Ga₂TaZr₂ (space group P4/mbm)
functional: r²SCAN
intraband plasma frequency: 2.92 eV
√⟨v_F²⟩: 3.02 ×10⁵ m/s
ρ·λ: 18.6 ×10⁻¹⁶ Ω m²
min. plasma freq.: 2.87 eV
ħω_p (max): 3.01 eV
figure of merit ρλ along the optimal transport axis: 17.6 ×10⁻¹⁶ Ω m²

Hf₂IrPt (space group Cmcm)
functional: r²SCAN
intraband plasma frequency: 3.92 eV
√⟨v_F²⟩: 4.68 ×10⁵ m/s
ρ·λ: 16.5 ×10⁻¹⁶ Ω m²
min. plasma freq.: 1.86 eV
ħω_p (max): 5.76 eV
figure of merit ρλ along the optimal transport axis: 7.87 ×10⁻¹⁶ Ω m²

AuPtZr₂ (space group P2₁/m)
functional: r²SCAN
intraband plasma frequency: 3.71 eV
√⟨v_F²⟩: 4.04 ×10⁵ m/s
ρ·λ: 15.7 ×10⁻¹⁶ Ω m²
min. plasma freq.: 2.70 eV
ħω_p (max): 4.41 eV
figure of merit ρλ along the optimal transport axis: 11.6 ×10⁻¹⁶ Ω m²

Ba₄SbTe₂ (space group I4₁/amd)
functional: r2SCAN+rVV10
intraband plasma frequency: 0.67 eV
√⟨v_F²⟩: 1.89 ×10⁵ m/s
ρ·λ: 215 ×10⁻¹⁶ Ω m²
min. plasma freq.: 0.64 eV
ħω_p (max): 0.73 eV
figure of merit ρλ along the optimal transport axis: 185 ×10⁻¹⁶ Ω m²

CuPdSe3 (space group P21/m)
functional: r²SCAN
intraband plasma frequency: 2.59 eV
√⟨v_F²⟩: 3.75 ×10⁵ m/s
ρ·λ: 28.8 ×10⁻¹⁶ Ω m²
min. plasma freq.: 1.46 eV
ħω_p (max): 3.00 eV
figure of merit ρλ along the optimal transport axis: 20.0 ×10⁻¹⁶ Ω m²

In₉Rh₄Y₁₁ (space group Cmmm)
functional: r²SCAN
intraband plasma frequency: 2.85 eV
√⟨v_F²⟩: 3.85 ×10⁵ m/s
ρ·λ: 28.1 ×10⁻¹⁶ Ω m²
min. plasma freq.: 1.27 eV
ħω_p (max): 4.41 eV
figure of merit ρλ along the optimal transport axis: 13.4 ×10⁻¹⁶ Ω m²

CuGa₆Ni₅ (space group Cmmm)
functional: r²SCAN
intraband plasma frequency: 6.47 eV
√⟨v_F²⟩: 7.50 ×10⁵ m/s
ρ·λ: 9.09 ×10⁻¹⁶ Ω m²
min. plasma freq.: 6.11 eV
ħω_p (max): 6.93 eV
figure of merit ρλ along the optimal transport axis: 8.25 ×10⁻¹⁶ Ω m²

Cu₅Ga₄Sr₂ (space group Fmmm)
functional: r²SCAN
intraband plasma frequency: 4.12 eV
√⟨v_F²⟩: 5.68 ×10⁵ m/s
ρ·λ: 17.5 ×10⁻¹⁶ Ω m²
min. plasma freq.: 3.39 eV
ħω_p (max): 4.69 eV
figure of merit ρλ along the optimal transport axis: 13.8 ×10⁻¹⁶ Ω m²

Mg₆Rh₅Sn (space group Immm)
functional: r²SCAN
intraband plasma frequency: 4.00 eV
√⟨v_F²⟩: 6.51 ×10⁵ m/s
ρ·λ: 21.4 ×10⁻¹⁶ Ω m²
min. plasma freq.: 3.56 eV
ħω_p (max): 4.29 eV
figure of merit ρλ along the optimal transport axis: 18.7 ×10⁻¹⁶ Ω m²

BiIn₂Mg₄ (space group I4̄2d)
functional: r²SCAN
intraband plasma frequency: 4.06 eV
√⟨v_F²⟩: 5.84 ×10⁵ m/s
ρ·λ: 19.1 ×10⁻¹⁶ Ω m²
min. plasma freq.: 4.00 eV
ħω_p (max): 4.08 eV
figure of merit ρλ along the optimal transport axis: 18.7 ×10⁻¹⁶ Ω m²

CoGeZn (space group P4/nmm)
functional: r²SCAN
intraband plasma frequency: 4.85 eV
√⟨v_F²⟩: 5.38 ×10⁵ m/s
ρ·λ: 11.8 ×10⁻¹⁶ Ω m²
min. plasma freq.: 4.81 eV
ħω_p (max): 4.87 eV
figure of merit ρλ along the optimal transport axis: 11.3 ×10⁻¹⁶ Ω m²

Zr2NiAs2 (space group P63/mmc)
functional: r²SCAN
intraband plasma frequency: 2.33 eV
√⟨v_F²⟩: 4.81 ×10⁵ m/s
ρ·λ: 45.9 ×10⁻¹⁶ Ω m²
min. plasma freq.: 2.31 eV
ħω_p (max): 2.36 eV
figure of merit ρλ along the optimal transport axis: 45.2 ×10⁻¹⁶ Ω m²

PPd₂SnSr (space group P4/nmm)
functional: r²SCAN
intraband plasma frequency: 4.88 eV
√⟨v_F²⟩: 6.02 ×10⁵ m/s
ρ·λ: 12.9 ×10⁻¹⁶ Ω m²
min. plasma freq.: 4.44 eV
ħω_p (max): 5.09 eV
figure of merit ρλ along the optimal transport axis: 12.1 ×10⁻¹⁶ Ω m²

Ba₂GePd₃Sn₄ (space group P4̄m2)
functional: r²SCAN
intraband plasma frequency: 3.72 eV
√⟨v_F²⟩: 5.28 ×10⁵ m/s
ρ·λ: 20.5 ×10⁻¹⁶ Ω m²
min. plasma freq.: 1.73 eV
ħω_p (max): 4.39 eV
figure of merit ρλ along the optimal transport axis: 15.1 ×10⁻¹⁶ Ω m²

B19 VPt (space group Pmma)
functional: r²SCAN
intraband plasma frequency: 3.37 eV
√⟨v_F²⟩: 3.63 ×10⁵ m/s
ρ·λ: 17.1 ×10⁻¹⁶ Ω m²
min. plasma freq.: 3.07 eV
ħω_p (max): 3.71 eV
figure of merit ρλ along the optimal transport axis: 16.1 ×10⁻¹⁶ Ω m²

N₄Sc₃Zr₂ (space group C2/m)
functional: r²SCAN
intraband plasma frequency: 2.88 eV
√⟨v_F²⟩: 3.86 ×10⁵ m/s
ρ·λ: 24.7 ×10⁻¹⁶ Ω m²
min. plasma freq.: 2.78 eV
ħω_p (max): 2.93 eV
figure of merit ρλ along the optimal transport axis: 21.7 ×10⁻¹⁶ Ω m²